{"formula": "CaK2Se5Y2", "sg": "R3m", "case": "compare: mixture", "xc": "LDA", "band gap calculated within the local density approximation [eV]": 1.00}
{"formula": "ClFMn", "sg": "Pmn2_1", "xc": "r2SCAN+U", "density ρ [g/cm3]": 3.57}
{"formula": "Be2N3Re", "sg": "P6_3/mmc", "xc": "HSE06", "calculated band gap [eV]": 1.16}
{"formula": "Al3PdSi2Y3", "sg": "P-62m", "xc": "r2SCAN", "density ρ [g/cm3]": 4.86, "formation energy with respect to competing phases [meV per atom]": -26, "cohesive energy [eV atom⁻¹]": 4.91, "total DOS at the Fermi energy [per eV per atom]": 0.37}
{"formula": "NaCl-type CsF", "xc": "DD-r2SCANH with spin-orbit coupling", "calculated band gap [eV]": 10.13, "observed": "band gap = 10.0 eV"}
{"formula": "Li3ZnAlS4", "sg": "P21", "xc": "r2SCANh", "formation energy [eV atom⁻¹]": -1.38}
{"formula": "Se2TiTl", "sg": "R3m", "xc": "r2SCAN+rVV10", "remark": "the magnetic order is undecided", "largest atomic magnetic moment [μB]": 0.40, "saturation magnetisation μ_0M_s [T]": 0.06, "Fermi-level spin polarization magnitude [%]": 50, "min(E_non-FM) − EFM [meV per magnetic atom]": 0.6}
{"formula": "TlBi2InTe4", "sg": "R-3m", "xc": "r2SCAN+rVV10", "V/N [Å³ per atom]": 33.8}
{"formula": "FeMn2Pt4Zr", "sg": "P4/mmm", "xc": "r2SCAN", "net spin moment [μ_B/atom]": 0.39}
{"formula": "F2Fe2O8PbV2", "sg": "C2/m", "xc": "r2SCAN+U", "largest atomic magnetic moment [μB]": 4.02, "saturation magnetisation μ_0M_s [T]": 0.00, "min(E_non-FM) − EFM [meV per magnetic atom]": -10}
{"formula": "B5F9K2O4", "sg": "P1", "xc": "PBE", "V/N [Å³ per atom]": 15.1}
{"formula": "Cs2LiMoF5", "sg": "P4/mmm", "xc": "r2SCAN+U", "net spin moment [μ_B/atom]": 0.00}
{"formula": "La2S3", "sg": "Cmcm", "xc": "HSE06", "calculated band gap [eV]": 1.72, "observed": "La2S3 (phase not stated): band gap = 2.77 eV"}
{"formula": "Ba2HN", "sg": "P-3m1", "xc": "r2SCAN+rVV10", "formation energy [eV atom⁻¹]": -0.73}
{"formula": "vacancy-ordered double perovskite Rb2PtCl6", "sg": "Fm-3m", "xc": "HSE06", "calculated band gap [eV]": 3.26}
{"formula": "LaF4", "sg": "P-6", "xc": "r2SCAN", "net spin moment [μ_B/atom]": 0.00}